First-principles data

crystal & space group & case & experimental value & method & remark & result \\
\hline
LuZn2SbO6 & R3, No. 146 & - & - & optB88-vdW & - & directionally averaged hole effective mass (harmonic mean) 2.536 m0 \\
AgGaP2Se6 & P-31c, No. 163 & under biaxial strain of -0.5% in the (0001) plane & - & r2SCAN+D3(BJ) & doubtful & directionally averaged hole effective mass (harmonic mean) 0.927 m0 \\
KTlAu2I4 & I222, No. 23 & - & - & DFT (LDA) & - & directionally averaged hole effective mass (harmonic mean) 3.275 m0 \\
C24H20Si & P-421c, No. 114 & under biaxial strain of -0.5% in the (110) plane & - & rVV10 & - & directionally averaged hole effective mass (harmonic mean) 2.657 m0; strain energy per atom 0.028 meV atom⁻¹; mean in-plane stress σ_∥ (positive = tensile) -0.097 GPa \\
Bi4S3Te3 & Cm, No. 8 & under biaxial strain of -1.5% in the (0001) plane & - & r2SCAN+D3(BJ) & - & directionally averaged hole effective mass (harmonic mean) 1.007 m0; strain energy per atom 3.804 meV atom⁻¹; mean in-plane stress σ_∥ (positive = tensile) -1.352 GPa \\
ScGa3Al3N7 & Cm, No. 8 & uniaxially strained by -4.5% along [010], zero transverse strain & - & DFT (r2SCAN) & - & directionally averaged hole effective mass (harmonic mean) 0.943 m0; strain energy per atom 29.16 meV atom⁻¹; σ (uniaxial, tension positive) -18.52 GPa \\
Cs2K2HfSe4 & C222, No. 21 & - & - & DFT (r2SCAN) & doubtful & directionally averaged hole effective mass (harmonic mean) 5.250 m0 \\
C12H12Cl4N2Pt & P-1, No. 2 & - & - & r2SCAN+rVV10 & doubtful & directionally averaged hole effective mass (harmonic mean) 3.560 m0 \\
BiNbO4 & I41/a, No. 88 & - & - & SCAN & - & directionally averaged hole effective mass (harmonic mean) 1.262 m0 \\
C4H6N4O3Te2 & P-1, No. 2 & - & - & HSE06+D3(BJ) & doubtful & directionally averaged hole effective mass (harmonic mean) 2.813 m0 \\
Ga4AlAs5 & I-4 & +1% biaxial strain in the (001) plane & - & DFT-PBEsol & - & directionally averaged hole effective mass (harmonic mean) 0.090 m0; strain energy per atom 1.447 meV atom⁻¹; mean in-plane stress σ_∥ (positive = tensile) 1.062 GPa \\
K2BaSnI6 & R3, No. 146 & P = 2 GPa & - & DFT (r2SCAN) & doubtful & directionally averaged hole effective mass (harmonic mean) 2.106 m0 \\
GeH3Cl & Cmc21, No. 36 & - & - & vdW-DF & doubtful & directionally averaged hole effective mass (harmonic mean) 1.797 m0 \\
ScSb3Se4TeS & Pm, No. 6 & - & - & rev-vdW-DF2 & doubtful: the gap is so narrow that the bands may be inverted & directionally averaged hole effective mass (harmonic mean) 0.177 m0 \\
Zn3SiS2F6 & P-3m1 & - & - & r2SCAN+D3(BJ) & doubtful & directionally averaged hole effective mass (harmonic mean) 2.990 m0 \\
LaNiO6I & P312 & - & - & r2SCAN+rVV10 & doubtful & directionally averaged hole effective mass (harmonic mean) 3.962 m0 \\
PNO2F6 & C2/m, No. 12 & under biaxial strain of +1% in the (001) plane & - & r2SCAN+D3(BJ) & doubtful & directionally averaged hole effective mass (harmonic mean) 9.082 m0 \\
MgIn2HfO6 & R-3 & -0.5% uniaxial strain along [1-100] & - & DFT-PBEsol & doubtful & directionally averaged hole effective mass (harmonic mean) 1.627 m0 \\
BaSi7P10 & P1, No. 1 & - & - & SCAN & - & directionally averaged hole effective mass (harmonic mean) 1.233 m0 \\
Sn6H16O4P2 & P-1, No. 2 & - & - & rVV10 & - & directionally averaged hole effective mass (harmonic mean) 1.427 m0; isotropic shear modulus μ (Hill approximation) 4.02 GPa; Hill-averaged Young's modulus 10.87 GPa; Poisson's ratio ν_H in the Hill approximation 0.350 \\
ZnTe & - & shear strain of +3.38% between the [110] and [001] directions & unstrained ZnTe (F-43m): hole mass = 0.6 m_e (300 K) & SG4 & - & directionally averaged hole effective mass (harmonic mean) 0.199 m0; strain energy per atom 3.079 meV atom⁻¹; shear stress τ 1.054 GPa \\
Ga2BPAs2 & Imm2, No. 44 & under biaxial strain of +3% in the (001) plane & - & DFT (r2SCAN) & - & directionally averaged hole effective mass (harmonic mean) 0.178 m0; strain energy per atom 17.02 meV atom⁻¹; mean in-plane stress σ_∥ (positive = tensile) 4.687 GPa \\
YGeTaO6 & P312, No. 149 & biaxially strained by -3% in the (0001) plane, cell otherwise fixed & - & DFT (LDA) & doubtful & directionally averaged hole effective mass (harmonic mean) 1.998 m0 \\
C10Br8N2 & P21/c & - & - & r2SCAN+D3(BJ) & - & directionally averaged hole effective mass (harmonic mean) 3.639 m0 \\